Formula & Space group & Case & Functional & Result \\
\hline
tetragonal InFe$_2$Mn & P4/mmm, No. 123 & - & PBEsol & average volume per atom 13.6 A^3/atom \\
HfRe2S3Se2Te & Cm & -0.8% biaxial strain in the (001) plane & r²SCAN+rVV10 & CBM effective mass 1.22 m_0 \\